With transition-state theory on rev-vdW-DF2//r2SCAN+rVV10 (no better than guessing on published processes), we obtain for the initial uptake of HfCl4 with no inhibitor on bare NiSi(010), in the setting Pnma, whose b is the shortest axis versus amorphous SiO2 with 4.1 OH per nm² (precursor pressure at the surface 10 Pa) (remark: this method missed its lab check on sticking probabilities; first steps on ideal surfaces, not a film's selectivity; one patch of a glass that a learned potential made; the slab has a lower form; this approach missed its lab check on selectivity; uptake on NiSi(010) may be too high) a decades of uptake selectivity, NiSi(010) over SiO₂, at 150 °C of 0.1.